When the (100) facet of LaNiAgSi2 (space group P4/nmm, tetragonal) (4.2-Å-thick slab) is calculated with DFT (PBEsol), the surface energy σ is 1.5 J m-2.
We ran DFT (r2SCAN) on a (001) film of BaMgS2 (thickness t ≈ 9 Å (ordered-cell indices)) and found that its E_vac − E_CBM is 1.9 eV.